First-principles data

Within LAK ΔSCF on r²SCAN geometries, an O atom (neighbours Zn at 1.77 Å (which has 2 O), Zn at 1.91 Å (4 O), Zn at 1.92 Å (4 O); 3.07 Å from the defect) at an O vacancy (charge +2; the missing O was bonded to 1 Ga and 2 Zn; nearest metals Ga at 1.8 Å, Zn at 2.1 Å, Zn at 2.5 Å, Zn at 3.2 Å and Zn at 3.6 Å) in amorphous Ga-Zn-O with Ga:Zn = 1:5 (remark: not checked against measurements; a learned potential made the glass; without the cell's charged background, about 0.2 eV higher per unit of positive charge) is found to have an oxygen 1s core-level binding energy minus its mean value in the film without defects of -0.20 eV. An O atom (bonded to 2 Zr at 2.08 to 2.41 Å and 2 Hf at 2.16 to 2.30 Å; 2.3 Å from the defect's centre; 5.2 Å into the orthorhombic Hf0.5Zr0.5O2 from the interface) at an O vacancy (charge +2; 4.5 Å into the orthorhombic Hf0.5Zr0.5O2 from the interface) in a stack of orthorhombic-phase (100) Hf$_{0.5}$Zr$_{0.5}$O$_{2}$ on top of a-SiO$_{2}$ was studied in HSE06 ΔSCF (remark: atoms' shifts narrowly missed their lab check; one small model of the interface; the alloy is an ordered stand-in; includes a wider rearrangement of the stack), where its XPS binding-energy shift of O 1s from the same atom's defect-free value equals 0.48 eV. An O atom (bonded to 4 Hf at 2.11 to 2.32 Å; 2.5 Å from the defect's centre; 2.5 Å into the monoclinic HfO2 from the interface) at an O vacancy (charge 0; 3.5 Å into the monoclinic HfO2 from the interface) in a stack of monoclinic HfO2(001) on amorphous SiO2 was studied in r²SCAN ΔSCF on HSE06 geometries (remark: atoms' shifts narrowly missed their lab check; one small model of the interface), where its O 1s core-level shift relative to the mean binding energy inside the defect-free monoclinic HfO$_{2}$ equals 0.62 eV. Within RPBE ΔSCF on r²SCAN+rVV10 geometries, an O atom (bonded to H and C, and to Ir of the surface; donating an H bond to O) of intact adsorbed tBuOH on Ir(111), with a quarter layer of O in fcc hollows (2×2) (coverage 0.98 per nm²) (remark: not checked against measurements) is found to have a core-level O 1s binding-energy shift (relative to O bonded to H and C in gaseous tBuOH, after adding the adsorbate-free surface's work function) of -0.44 eV. An O atom (neighbours Ga at 1.84 Å (which has 4 O), In at 2.19 Å (5 O), In at 2.44 Å (5 O), In at 2.44 Å (6 O); 2.33 Å from the defect) at an O vacancy (charge 0; the missing O was bonded to 2 In and 2 Ga; nearest metals Ga at 1.6 Å, In at 2.1 Å, Ga at 2.2 Å, In at 2.4 Å and Ga at 3.4 Å) in amorphous In-Ga-O with In:Ga = 2:1 was studied in HSE06 ΔSCF on r²SCAN geometries (remark: not checked against measurements; a learned potential made the glass; the structure isn't a minimum in HSE06), where its oxygen 1s core-level binding energy minus its mean value in the film without defects equals -0.07 eV. The N$_\text{O}$-La$_\text{Zr}$ associate in hafnium zirconate (Pc) (polar orthorhombic phase, Hf and Zr in alternate (001) planes, charge 0, on the O site with 2 Zr at 2.04 to 2.16 Å and 1 Hf at 2.13 Å, atom: O with 2 Hf at 2.10 to 2.20 Å, 1 Zr at 2.18 Å and 1 La at 2.49 Å, 2.5 Å from the defect) was studied in r²SCAN ΔSCF (remark: such values missed their lab check), where its oxygen 1s core-electron binding energy minus its value at the same site in the defect-free lattice equals -0.39 eV, its O 1s core-level binding energy shift relative to the average over O sites in the perfect crystal equals -0.17 eV, its initial-state contribution to the O 1s core-level shift relative to the same site in the perfect crystal equals -0.37 eV and its core-hole screening component of the oxygen 1s XPS chemical shift vs. the same crystallographic site in the defect-free crystal equals -0.02 eV. Be on Ga's site next to Ti on Ga's site in β-Ga2O3 (C2/m) (charge 0, on the Ga site with 4 O at 1.84 to 1.87 Å and the Ga site with 6 O at 1.94 to 2.08 Å, atom: O with 1 Ti at 1.81 Å, 1 Be at 1.87 Å and 1 Ga at 2.03 Å, 1.8 Å from the defect) was studied in HSE06 ΔSCF on r²SCAN geometries (remark: such values missed their lab check), where its oxygen 1s core-electron binding energy minus its value at the same site in the defect-free lattice equals -0.11 eV and its O 1s core-level binding energy shift relative to the average over O sites in the perfect crystal equals -0.35 eV.